Task: estimate the r2SCAN result for BaSrCaWO6 (F-43m, No. 216) (remark: has imaginary modes; without LO-TO splitting).
Answer: highest-frequency Γ mode without LO–TO splitting 861 cm^-1

Task: estimate the r2SCAN result for Mg4B6O12S (I-43m) (at 300 K).
Answer: median mean free path of heat-carrying phonons 130 nm, median heat-carrier speed 4.7 km s⁻¹ and median heat-carrier lifetime 24 ps